First-principles data

NbMn2B4 in No. 71, double counting: fixed, kelvin: 600 by PBEsol+DMFT at 600 K with a fixed double counting → spectral weight on magnetic ions normalised to the total at the poorer edge of the DMFT energy gap, assigned 0 if there is no gap or a broad band sets it 0.0 %
Ni3MnO4 in No. 65, double counting: following, kelvin: 600 by PBEsol+DMFT at 600 K → spectral weight on magnetic ions normalised to the total at the poorer edge of the DMFT energy gap, assigned 0 if there is no gap or a broad band sets it 0.0 %